First-principles data

formula  case  method  remark  Sc 4s contribution to the orbital occupied by the extra electron at the optimized anion geometry [%]  Sc 3d contribution to the orbital occupied by the extra electron at the optimized anion geometry [%]  portion of the geometry-optimised anion's extra-electron orbital falling outside the shells occupied in the free atoms [%]  RMS radius of the excess-electron orbital in the relaxed anion [Å]
gaseous Sc(NHMe)3  name: tris(methylamido)scandium  ωB97M-V//ωB97X-D3(BJ)  the ion is at best metastable  36  24  34  2.9